Ba₂Zn₂SbAsF₂ (P4mm, tetragonal); r2SCAN meta-GGA; E_f -2.06 eV/atom